Computed values

reaction Pt(Cp)* + O* → Pt(cyclo[CCHCHCHCH])* + OH* on Pt(111) by rev-vdW-DF2 → transition-state C–H bond length for the bond being broken 1.33 angstrom, H-O separation at the saddle point for the nascent bond 1.31 angstrom, abs(ν_imag) at the TS, rigid slab 1312 1/cm, net charge on the adsorbate at the saddle point (Bader partitioning) -0.45 e, ZPE correction to E_a,fwd -0.17 eV
a-GaZnO (Ga:Zn = 1:2), O atom (bonded to 4 Zn; 3.76 Å from the defect) at interstitial H (charge -1; as H on metal; nearest metals Zn at 1.7 Å, Ga at 1.7 Å, Zn at 2.7 Å, Zn at 3.0 Å and Zn at 3.1 Å) by r2SCAN meta-GGA (remark: such values missed their lab check; a learned potential made the glass; usually not the lowest form at this charge; the sign means little, as η is near 1) → ¹⁷O quadrupole coupling constant (C_Q) 1.33 MHz, η_Q 0.92
H out-diffusion at the Ru(101̄0) surface, least tightly bound of 10 adsorbed H per cell (14.4 per nm²), returning to its most stable surface site from its most stable site up to 2.15 Å below, with the others kept on the surface by rev-vdW-DF2 (remark: not checked against measurements; the saddle leads to a state with another adatom moved) → overall energy barrier without zero-point correction 0.37 eV, zero-point energy correction to the barrier 0.05 eV, pre-exponential factor at 300 °C 8.8e+12 s⁻¹
free-standing (1̄11) slab of monoclinic (P21/c) Hf₀.₅Zr₀.₅O₂ with 6 cation layers, Hf and Zr in alternate planes, with 2 H2O taken up on each face, doped with 2 N for O and 1 O vacancy per 44 Å² cell, dopants in the second cation layer at the face with the higher vacuum level before doping by LDA on r²SCAN+rVV10 geometries (remark: not checked against measurements) → solution energy with NH₃ consumed and H₂O released 3.106 eV per N
second intermediate in the aqueous cleavage of the Ge-Ge bond of Ge(OH)F2-GeH3 (a cluster model of germanium) by water, 3 further explicit waters, in pure water, associative path; at this point: with the bond broken and a new group on the center by ωB97M-V/SMD//B3LYP-D4 → IAO net charge q(Ge) of the central atom 1.91 e, net atomic charge of the leaving Ge from IAO population analysis -0.30 e
Zn/Ti co-substituted GaN in the layered hexagonal phase, kept flat, with cation-site fractions of 16.7% and 16.7%, respectively, epitaxially strained to the (0001) plane of the wurtzite phase at -2% biaxial strain, single Ga₃₂Zn₈Ti₈N₄₈ SQS by GGA-PBEsol (remark: not checked against measurements) → unit-cell parameter a 3.147 angstrom, unit-cell dimension along the c axis 5.225 angstrom
product complex of the gas-phase protolysis Al(CH3CH(CH3)O)(CH3)2 + CH3CH2OH → Al(CH3CH2O)(CH3)2 + CH3CH(CH3)OH, spin-zero state by PW6B95-D3(BJ)//ωB97X-D3(BJ) (remark: not checked against measurements) → enthalpy relative to the separated reactants at 298 K -87.0 kJ mol⁻¹
restructured clean monoclinic HfO₂(001) slab, recoil ejection of Hf from the surface, kick along the outward normal to the Hf atom, which has 5 Hf-O bonds to the surface and lies 0.92 Å below the highest atom, 1.06 nm² cell at 0 K, one trajectory after a recoil of 15.09 eV, the departing fragment being the kicked atoms with any ligands that hung on them, less any that have broken away by r²SCAN molecular dynamics (remark: may be off, as the trajectory didn't conserve energy well) → drag-back force on the escaping fragment at 136.87 fs 0.98 eV/Å, drag-back force on the escaping fragment at 174.1 fs -0.39 eV/Å, drag-back force on the escaping fragment at 217.67 fs -0.98 eV/Å
gaseous NbF5(NMe3), name: pentafluoro(trimethylamine)niobium by PBE0-D3(BJ)//ωB97X-D3(BJ) (remark: not checked against measurements) → VIE 10.93 eV, adiabatic ionization energy (cation is a weakly bound complex of fragments) 8.47 eV, EA_vert 0.62 eV, adiabatic electron affinity E_ea 1.31 eV, anion vertical detachment energy 1.95 eV
CHOH(a) → HCO(a) + H(a) on the Ir(100) facet by r²SCAN+rVV10//rev-vdW-DF2 (remark: not checked against measurements) → ΔE_r (each adsorbed species calculated separately) -0.69 eV
β-Si3N4(10-10) with 4.5 NH2 and 4.5 NH per nm², band of the Si-C stretch of CH3 bonded to Si (mixed with the rock of CH3 bonded to Si; 3 modes per cell) at the reacting site after the step N-H* + SiMe3(NMe2) → N-SiMe3* + HNMe2, 1.3 nm² cell by rev-vdW-DF2 (remark: not checked against measurements; the product may have lower forms) → absolute IR intensity A per cell (E-field perpendicular to the surface) 6.4 km/mol
SiHI₂* on Si-terminated IrSi(011) (b < a < c) at a preadsorbed F coverage of 5.1 nm⁻², supercell area of 1.57 nm² by rev-vdW-DF2 (remark: this method missed its lab check on clean surfaces) → reaction energy to form it from the gases HI, SiH₄ and H₂ -3.38 eV
orthorhombic Hf0.5Zr0.5O2 between W(001) electrodes with 6.0 more O per nm², added F atom (bonded to 2 Zr at 2.05 to 2.13 Å with an angle of 133°; 2.4 Å into the orthorhombic Hf0.5Zr0.5O2 from the electrode's outer plane that the polarization points towards) at F on O's site (2.4 Å into the orthorhombic Hf0.5Zr0.5O2 from the electrode's outer plane that the polarization points towards) in a stack by PBEsol ΔSCF on r²SCAN geometries (remark: atoms' shifts narrowly missed their lab check; one small model of the interface; the stack has a lower, rebuilt form; the oxide's binding energies are probably too high) → F 1s XPS peak position in binding energy (E_F = 0, calibrated to one measured peak) 685.50 eV
V_O near the a-Al₂O₃/1L-WSe₂ interface, within non-crystalline Al₂O₃, 1.7 Å from interface no. 1 by HISS (remark: one site in one model; one charge is only metastable; the same calculation in HSE06 missed its lab check) → (+1/0) charge transition level above the VBM of monolayer WSe₂ -0.06 eV
TaN in P6̄m2, Br diffusing interstitially, stable configuration: substitutional Br on the N sublattice plus the ejected N atom by PBEsol on rescaled r²SCAN geometries (remark: not checked against measurements; the small cell strains the interstitial, raising its energy; the small cell strains the saddle, raising its energy; a lower path may have been missed; reaching this path from the most stable site may cost more) → activation barrier for 3D migration neglecting zero-point vibrational energy 5.63 eV, 3D diffusion barrier with r2SCAN zero-point correction 5.62 eV
gaseous Ni(OH)(hfac), name: (hexafluoroacetylacetonato)(hydroxo)nickel by PBE0-D3(BJ)//ωB97X-D3(BJ) (remark: not checked against measurements; a ground state's spin is unsure) → ionization energy (adiabatic) 9.71 eV
a-InZnO (In:Zn = 1:1), O atom (bonded to 2 In and 2 Zn; 3.09 Å from the defect) at an O vacancy (charge +2; the missing O was bonded to 2 In and 2 Zn; nearest metals Zn at 2.4 Å, In at 2.5 Å, Zn at 2.7 Å, In at 2.8 Å and Zn at 2.9 Å) by r2SCAN meta-GGA (remark: not checked against measurements; a learned potential made the glass; without the cell's charged background, about 0.2 eV higher per unit of positive charge; with the core hole its sign may differ) → O 1s XPS binding energy shift (initial-state approximation) referenced to the mean of all O sites in the defect-free film -0.32 eV, ΔE_B(O 1s, initial state) with respect to the same site in the defect-free cell 0.08 eV
amorphous mixed oxide of indium, gallium and zinc in the atomic proportions 2:3:1, In atom (bonded to 7 O; to 6 O without the defect; 4.00 Å from the defect) at interstitial H (charge -1; as H on metal; nearest metals Ga at 1.9 Å, In at 1.9 Å, Ga at 3.0 Å, Ga at 3.2 Å and Ga at 3.3 Å) by r2SCAN meta-GGA (remark: such values missed their lab check, which had only other elements; a learned potential made the glass; usually not the lowest form at this charge) → indium-115 quadrupolar coupling C_Q -147 MHz, η_Q 0.89
fluorinated wurtzite ZnO(101̄0) with 11.9 F per nm², C atom (bonded to H and 2 C) of intact adsorbed acetylacetone (enol), surface coverage 0.75 nm⁻² by HSE06 ΔSCF on r²SCAN+rVV10 geometries (remark: not checked against measurements; the surface is metastable, as it has a lower form; at best metastable, as a reacted form is lower; a bond of the surface opens) → BE(C 1s) − BE(C 1s of C bonded to H and 2 C in Hacac gas) 1.22 eV
amorphous mixed oxide of indium, gallium and zinc in the atomic proportions 1:4:1, O atom (neighbours Ga at 1.87 Å (which has 4 O), Ga at 1.87 Å (4 O), Ga at 1.88 Å (5 O); 3.82 Å from the defect) at an O vacancy holding one H (charge +1; as H on metal; the missing O was bonded to 1 In and 2 Ga; nearest metals Ga at 2.0 Å, In at 2.1 Å, Ga at 2.2 Å, Ga at 3.1 Å and In at 3.6 Å) by r2SCAN meta-GGA (remark: not checked against measurements; a learned potential made the glass; without the cell's charged background, about 0.2 eV higher per unit of positive charge; with the core hole its sign may differ) → O 1s XPS binding energy shift (initial-state approximation) referenced to the mean of all O sites in the defect-free film 0.30 eV, ΔE_B(O 1s, initial state) with respect to the same site in the defect-free cell 1.05 eV
am-Ga₂O₃, O atom (bonded to 3 Ga at 1.84 to 2.04 Å), pristine structure from quench run 8 by r2SCAN meta-GGA (remark: such values missed their lab check; a learned potential made the glass) → ¹⁷O quadrupole coupling constant (C_Q) 5.56 MHz, η_Q 0.28
α-Ga2O3 (R-3c) with Sn on 3.12% of the Ga sites (1.3×10²¹ cm⁻³), periodic array of neutral dopants, at the undoped r2SCAN lattice, no spin-orbit coupling by r2SCAN meta-GGA (remark: not checked against measurements) → no. of mobile electrons per dopant atom 1
amorphous In-Ga-Zn oxide (In:Ga:Zn = 4:2:3), O atom (neighbours In at 2.09 Å (which has 5 O), In at 2.21 Å (6 O), In at 2.27 Å (6 O), In at 2.28 Å (6 O)), defect-free, quenched sample 5, 1 eV broadening, energy scale calibrated to ZnO's measured peak by LAK with a full core hole on r²SCAN geometries (remark: not checked against measurements; a learned potential made the glass) → O K-edge absorption cross section at the 1st of 4 peaks 0.74 Mb, maximum cross-section σ_max of O K-edge absorption peak 2 of 4 0.72 Mb, σ_abs at the 3rd of 4 O K-edge peaks 0.77 Mb, peak absorption cross section σ_peak at the oxygen K edge (4th peak out of 4) 0.35 Mb
polar o-HfO₂ with 6.25% of the cations replaced by Gd and 1.56% of the O sites left vacant as compensation, film orientation (001), biaxial strain +1%, one Hf₃₀Gd₂O₆₃ SQS, switching path: uniform, polar ↔ spacer layer swap by r2SCAN meta-GGA (remark: the same calculation in r2SCAN+rVV10 missed its lab check; real films switch at far lower fields) → theoretical intrinsic coercivity from the steepest slope of the polarization-reversal path, forward 17.5 MV/cm, intrinsic E_c from the steepest slope of the path (backward) 18.0 MV/cm